According to r2SCAN, the S_Si–V_Si complex in diamond cubic Si (space group Fd-3m, cubic) (total magnetization (μB): 1 for q = +1, 0 for q = 0) (remark: the spin is unsure; this method missed its lab check) has a transition level above valence band (+1/0) of 0.37 eV and a transition level below conduction band (+1/0) of 0.41 eV.
At the DD-r2SCAN level, a vacancy of Ge next to interstitial F in diamond-cubic Ge (space group Fd-3m) (net spin 0 μB at charge +1 and 1 μB at charge 0) shows a transition level above valence band (+1/0) of 0.00 eV and a transition level below conduction band (+1/0) of 0.70 eV.
At the HSE06 level, C on O's site in HfZrO4 (space group Cmmm) (on the 4g site with 1 Hf + 2 Zr neighbours at a mean 2.10 Å) (remark: the host's gap may be too narrow) shows a transition level above valence band (+4/+3) of 2.87 eV, a transition level below conduction band (+4/+3) of 2.45 eV, a transition level above valence band (+3/-1) of 2.89 eV, a transition level below conduction band (+3/-1) of 2.43 eV, a transition level above valence band (-1/-2) of 3.12 eV and a transition level below conduction band (-1/-2) of 2.20 eV.
According to dielectric-dependent range-separated hybrid r2SCAN, substitutional Te on the P site in freestanding single-layer black phosphorus (remark: such values missed their lab check) has a transition level above valence band (+1/0) of 0.70 eV, a transition level below conduction band (+1/0) of 1.45 eV, a transition level relative to the vacuum level (+1/0) of -5.06 eV, a transition level above valence band (0/-1) of 1.82 eV, a transition level below conduction band (0/-1) of 0.33 eV and a transition level relative to the vacuum level (0/-1) of -3.94 eV.
According to G0W0 from r2SCAN + r2SCAN relaxation energies, As_O in monoclinic HfO2 (space group P21/c, monoclinic) (4e Wyckoff site with mixed coordination by hafnium (3) and oxygen (1), ⟨d⟩ = 2.19 Å over all neighbours) (remark: a charge may not be stable; the host's gap may be too narrow; not converged with the cell's size; not checked against measurements) has a transition level above valence band (+3/+2) of 2.73 eV and a transition level above valence band (+2/+1) of 2.81 eV.
According to HSE06, Ta_Ga in cubic GaAs (remark: spin-orbit coupling matters here, and is left out; less sure for a partly filled d or f shell; a charge may not be stable) has a transition level above valence band (+2/+1) of 0.13 eV and a transition level below conduction band (+2/+1) of 1.23 eV.
According to rev-vdW-DF2, an adatom of H on free-standing monolayer 2H-WSe2 (remark: the same atoms are lower as another defect; such values missed their lab check) has a transition level above valence band (+1/0) of 0.67 eV, a transition level below conduction band (+1/0) of 0.93 eV, a transition level relative to the vacuum level (+1/0) of -4.64 eV, a transition level above valence band (0/-1) of 1.29 eV, a transition level below conduction band (0/-1) of 0.31 eV and a transition level relative to the vacuum level (0/-1) of -4.02 eV.
At the HSE06 level, Sn_Mo point defect in suspended monolayer 2H-MoS2 (remark: such values missed their lab check) shows a transition level above valence band (+1/0) of 0.39 eV, a transition level below conduction band (+1/0) of 1.83 eV, a transition level relative to the vacuum level (+1/0) of -5.99 eV, a transition level above valence band (0/-1) of 1.25 eV, a transition level below conduction band (0/-1) of 0.97 eV and a transition level relative to the vacuum level (0/-1) of -5.12 eV.